Computed values

BEEF-vdW on rev-vdW-DF2 geometries run on bare (100)-oriented MgO surface, ordered monolayer of the sulfonic acid C10H5F17O3S (R-SO3H → RSO3* + H*, R = 1H,1H,2H,2H-perfluorodecyl, H* on a surface anion), Γ = 3.25 molecules nm⁻², 2/cell (remark: not checked against measurements) finished: energy change per molecule on reaction of the gas with the uncoated surface (negative if energy is released) = -2.71 eV
optB88-vdW on rev-vdW-DF2 geometries run on bare (101̄0)-oriented AlN surface, ordered monolayer of the phosphonic acid C12H11O3P (R-PO(OH)2 → RPO3H* + H*, R = biphenyl-4-yl, H* on a surface anion), Γ = 4.32 molecules nm⁻², 2/cell (remark: not checked against measurements; protons moved, so the layer isn't quite the equation's product; the molecules pull a cation off the surface, and may etch it) finished: energy change per molecule on reaction of the gas with the uncoated surface (negative if energy is released) = -6.60 eV